DFT results

optB86b-vdW gives Ge1 Ta1 (Fm-3m, cubic) (same cell size and shape as HfGe) an incompressibility of 101 GPa. PET-OMat-S (machine-learned potential) gives N5 Ta1 Ti4 (P-6m2, hexagonal) an incompressibility of 268 GPa.